formula	symmetry	system	functional	remark	result
HfAu₄	Fmmm, No. 69	-	LDA	-	density of states within about 0.4 eV of the Fermi level 0.393 states/eV per atom
K2MnF6	Fm-3m	-	HSE	-	calculated widest gap near the Fermi level 5.824 eV; calculated gap between filled and empty levels 5.824 eV; largest spin moment on one atom 2.657 μB
BaMgLaRuO₆	I-4, No. 82	rubidium at the barium position (RbBa), on 1 of 4 sublattice sites	r2SCAN+rVV10	not the ground state	calculated widest gap near the Fermi level 0.754 eV; calculated gap between filled and empty levels 0.000 eV
Fe₅Co₂Ni	I4/mmm, No. 139	neutral vacancy on the iron sublattice (VFe) (next to 8 Fe), 32 atoms per supercell	optPBE-vdW	-	density of states within about 0.4 eV of the Fermi level 0.925 states/eV per atom; spin polarisation near the Fermi level -63.22 %; net spin moment of the cell 67.27 μB; largest spin moment on one atom 2.759 μB